Simulation summary

Within ωB97M-V//PBE0-D3(BJ), the gas-phase reaction Co(acac)2 → Co(acac) + acac (acac: acetylacetonate) (remark: not checked against measurements) is found to have a molar enthalpy of reaction at 298 K of 439.8 kJ mol⁻¹.

the gas-phase reaction Al(CH3CH(CH2)CH3)2(MeCp) → AlH(CH3CH(CH2)CH3)(MeCp) + CH3C(CH2)CH3 was studied in r2SCAN+rVV10//PBE0-D3(BJ) (remark: the same calculation in ωB97M-V missed its lab check), where its molar enthalpy of reaction at 298 K equals 102.0 kJ mol⁻¹.

Within r2SCAN-D4//ωB97X-D3(BJ), the gas-phase insertion TaBr5 + SiCl2 → Ta(SiBrCl2)Br4 (remark: the same calculation in ωB97M-V missed its lab check on transition metals' reaction enthalpies; the bond is only partly broken in the product) is found to have an enthalpy change from reactants to products at 298 K of -123.7 kJ mol⁻¹.

the gas-phase reaction ZnEt2 + H2S → ZnEt(SH) + C2H6 was studied in PBE0-D3(BJ) (remark: not checked against measurements), where its reaction enthalpy change, ΔH_rxn (298 K) equals -126.1 kJ mol⁻¹ and its reaction entropy at a temperature of 298 K and a pressure of 1 bar equals 3 J/(mol K).

Within PBE0-D3(BJ), the gas-phase reaction SiH3Br → SiH2 + HBr is found to have a reaction enthalpy change, ΔH_rxn (298 K) of 322.3 kJ mol⁻¹ and a reaction entropy at a temperature of 298 K and a pressure of 1 bar of 143 J/(mol K).

the gas-phase reaction Zr(NMe2)3(NiPr2) → ZrH(NMe2)3 + iPrN=CMe2 was studied in PBE0-D3(BJ) (remark: not checked against measurements), where its reaction enthalpy change, ΔH_rxn (298 K) equals 174.9 kJ mol⁻¹ and its reaction entropy at a temperature of 298 K and a pressure of 1 bar equals 198 J/(mol K).

Within r2SCAN+rVV10//PBE0-D3(BJ), the gas-phase reaction BHF2 → BF2 + H (remark: not checked against measurements) is found to have a molar enthalpy of reaction at 298 K of 430.9 kJ mol⁻¹.

the gas-phase reaction MoH2Cp2 + SiH3NHSiH3 → MoH(N(SiH3)2)Cp2 + H2 (second reactant: a molecular model of an imide bridge; surface modeled: silicon nitride) was studied in r2SCAN-D4//ωB97X-D3(BJ) (remark: not checked against measurements), where its enthalpy change from reactants to products at 298 K equals 4.5 kJ mol⁻¹.